Task: estimate the hybrid DFT (HSE06) result for CTaTi2 (Cmmm) (remark: doubtful: it includes the strain energy of another functional's geometry).
Answer: formation energy -0.5 eV per atom

Q: What does MS1 give for Au6GeSr2 (Fm-3m)?
A: The formation energy is -0.5 eV per atom.